r2SCAN+rVV10 gives the reaction Si-OH + CH3OH → Si-OCH3 + H2O of one molecule with one Si-OH bond in a-SiO2 (1 OH per 6 Si, Si36O75H6 supercell) (at one 1.61 Å bond picked for a low transition state, with the attacked Si bonded to 4 O, and the leaving O to 1 H and 1 Si at an angle of 120° to the bond, in the product) (remark: the glass is a bond-switching model) a Si–O_mol distance at the attacked Si of 1.61 Å.